First-principles data

DFT (r2SCAN) run on Si dangling bond (backed by three O) with added NH2 near the interface of SiO2 on Si(001), 3.1 Å deep in a-SiO₂, measured from interface 1 (remark: one site in one model; shallow levels aren't counted; a lower structure may be missing) finished: thermodynamically stable charge state across the entire band gap of Si = 0.00 e